First-principles data

Compound & Case & Method & Remark & Isotropic ¹¹⁹Sn hyperfine coupling a [MHz] & Axial ¹¹⁹Sn hyperfine coupling b (A∥ = a + 2b) [MHz] \\
\hline
cassiterite (SnO$_{2}$) & (H$_\text{i}$–V$_\text{Sn}$) defect complex, charge -2, spin 1/2, about C1 symmetry, nucleus: Sn with 6 O at 2.05 to 2.08 Å, 4.0 Å from the atom with the most spin & PBEsol on HSE06 geometries & the isotropic part lacks core polarization & 34.5 & -0.39 \\